Q: What does TASK on r²SCAN geometries give for β-Ga2O3 (C2/m) with Mn on 4.17% of the Ga sites (1.6×10²¹ cm⁻³) (periodic array of neutral dopants, site beside 6 O, at the undoped r2SCAN lattice, site symmetry m, no spin-orbit coupling) (remark: not checked against measurements; another form is close in energy, and other methods may prefer it)?
A: The mean energy of the second-lowest minority-spin Mn d level in the conduction band above the valence band edge is 5.86 eV, the energy of the bottom of the second-lowest minority-spin manganese d level in the conduction band above the valence-band maximum is 5.63 eV, the top of the second-lowest minority-spin d level of Mn in the conduction band relative to E_V is 5.98 eV, the fractional occupancy of the second-lowest Mn d-derived level in the conduction band, minority spin is 0.0 % and the Mn character of the second-lowest minority-spin Mn-d level in the CB is 66 %.